{"compound": "cluster of 5 rhenium atoms on an octahedrally coordinated (1T) HfS₂ monolayer", "system": "lowest heaped or upright form", "method": "r2SCAN+rVV10", "shortest Re-Re distance in the cluster [Å]": 2.38, "shortest bond length to surface S [Å]": 2.22, "net Bader charge of the cluster [e]": 1.24, "total Hirshfeld spin moment of the cluster [μ_B]": 2.6, "cluster–support adhesion energy, E_adh (gas-phase cluster fixed in the adsorbed geometry as reference, positive for binding) [eV]": 9.27}
{"compound": "6-atom Re cluster on the Co(0001) surface", "system": "lowest heaped or upright form", "method": "RPBE", "shortest Re-Re distance in the cluster [Å]": 2.41, "shortest bond length to surface Co [Å]": 2.40, "net Bader charge of the cluster [e]": 0.20, "total Hirshfeld spin moment of the cluster [μ_B]": 1.9, "cluster–support adhesion energy, E_adh (gas-phase cluster fixed in the adsorbed geometry as reference, positive for binding) [eV]": 12.78}